H-terminated Si(110) except at the reaction site, reaction Si2H6(g) → SiH3* + SiH3* (dissociative adsorption) at two top atoms that face each other across a trough (bare Si and bare Si), 1.25 nm² cell | r2SCAN+rVV10 | Si-Si distance at the transition state (a bond that the reaction forms, shorter of two) 2.75 Å | Si-Si distance at the transition state (a bond that the reaction forms, longer of two) 2.96 Å | Si-Si distance at the transition state (a bond that the reaction breaks) 2.44 Å | lower bound on the transition state's imaginary frequency 271 cm-1